1. Ba5SrB2P2O6 (P-6m2): PBEsol+D3(BJ) (remark: doubtful: it includes the strain energy of another functional's geometry) energy of mixing from Sr3BPO3 and Ba3BPO3 in the P63/mmc structure -0.950 meV/atom
2. Sr3Ba3B2P2O6 (P-6m2, No. 187): HSE06 (remark: doubtful: it includes the strain energy of another functional's geometry) energy of mixing from Sr3BPO3 and Ba3BPO3 in the P63/mmc structure 15.61 meV/atom